Computed values

NiPdSn2 in P-3m1
functional: PBEsol+DMFT at 600 K with a fixed double counting, paramagnetic
DMFT spectral gap in the paramagnetic state: 0.0 eV
DMFT quasiparticle mass enhancement m*/m<sub>b</sub>: 1.13
Sommerfeld parameter γ per f.u. in dynamical mean-field theory (DMFT): 5.6 mJ/(mol K²)
largest single-axis instantaneous local moment from dynamical mean-field theory: 0.97 μB
DMFT long-time local moment along one axis in the paramagnetic state, maximum over sites: 0.07 μB

L10 PtCr, u: 2.3, j: 0.7, double counting: fixed, bands: pbesol, kelvin: 600
functional: PBEsol+DMFT at 600 K with U = 2.3 eV, J = 0.7 eV and a fixed double counting, paramagnetic
DMFT spectral gap in the paramagnetic state: 0.0 eV
DMFT long-time local moment along one axis in the paramagnetic state, maximum over sites: 2.03 μB
largest single-axis instantaneous local moment from dynamical mean-field theory: 2.794 μB

rhombohedral TaTi<sub>3</sub>C<sub>2</sub> in R-3m, No. 166
functional: PBEsol+DMFT at 600 K with a fixed double counting, paramagnetic
DMFT spectral gap in the paramagnetic state: 0.0 eV
DMFT quasiparticle mass enhancement m*/m<sub>b</sub>: 1.13
Sommerfeld parameter γ per f.u. in dynamical mean-field theory (DMFT): 11.4 mJ/(mol K²)
largest single-axis instantaneous local moment from dynamical mean-field theory: 1.57 μB
DMFT long-time local moment along one axis in the paramagnetic state, maximum over sites: 0.11 μB

tetragonal Fe<sub>5</sub>B<sub>3</sub> in I4/mcm, No. 140
functional: r2SCAN+DMFT at 600 K with a fixed double counting, paramagnetic
DMFT spectral gap in the paramagnetic state: 0.0 eV